Simulation summary

When ordered LaAl1.5In0.5 (Pmm2) (+2% biaxial strain in the (001) plane) is calculated with DFT (PBEsol), the theoretical energy gap is 0.00 eV.
When Nb1 Se2 Te2 Y1 (P-6m2) (at 2 GPa) is calculated with LDA (VWN), the density of states within about 0.2 eV of the Fermi energy is 0.964 states/eV per atom.